Computed values

crystal & case & method & remark & QTAIM charge of the attacked Te center [e] & AIM charge on the departing oxygen atom [e] & Bader charge q of the N from the incoming molecule [e] & AIM charge on the hydrogen atom being transferred [e] \\
\hline
amorphous phase of TeO2 & reaction Te-O + NH3 → Te-NH2 + H-O of one molecule with one Te-O bond, at one 1.95 Å bond picked for a low transition state, with the attacked Te bonded to 4 O, and the leaving O to 2 Te at an angle of 134° to the bond, at the transition state & r²SCAN+rVV10 & a learned potential made the glass; leaves out any barrier to the bond's final parting & 2.30 & -1.20 & -1.28 & 0.60 \\